{"formula": "CsKPdH4", "sg": "#119", "xc": "PET-MAD-S 1.6 (machine-learned potential)", "formation energy from the elements [eV atom⁻¹]": -0.3}
{"formula": "TiMoAl4", "case": "(001) thin film, about 12 Å thick ({001} on the underlying tetragonal axes), with Nb for the outermost Ti", "xc": "MS1", "electron work function [eV]": 4.0}
{"formula": "OsGa2", "sg": "Fddd", "case": "(001) surface, 10.9 Å film", "xc": "TASK", "electron work function [eV]": 4.3}
{"formula": "Rb4HCl3", "sg": "Cmmm", "case": "Te substituting for Cl (site 1 of 2), 1 in 12", "xc": "vdW-DF-cx", "total magnetization of the cell [μ_B]": 1, "maximum local spin moment [μ_B]": 0.695}
{"formula": "Ba4P2S", "sg": "I41/amd", "xc": "WC", "theoretical maximum bandgap in the neighbourhood of the Fermi energy [eV]": 1.183, "theoretical E_LUMO − E_HOMO [eV]": 1.183}
{"formula": "Ba2LaTi2O7", "sg": "#139", "case": "neutral titanium monovacancy, 24-atom cell", "xc": "WC", "electronic DOS in a window of about ±0.4 eV centered on the Fermi energy [states/eV per atom]": 0.517}
{"formula": "ordered MgS0.25Te0.75", "sg": "#25", "case": "arsenic-on-sulfur substitution, 1 in 4", "xc": "DD-RSH-CAM", "theoretical E_LUMO − E_HOMO [eV]": 1.721, "total magnetization of the cell [μ_B]": 1, "maximum local spin moment [μ_B]": 0.357}
{"formula": "Fe2Zr2CSi2", "sg": "C2/m", "case": "(100) surface, 7.9 Å film", "xc": "r²SCAN", "remark": "doubtful", "electronic DOS in a window of about ±0.2 eV centered on the Fermi energy [states/eV per atom]": 0.510, "spin polarization ratio near the Fermi energy [%]": 8.67, "maximum local spin moment [μ_B]": 2.353}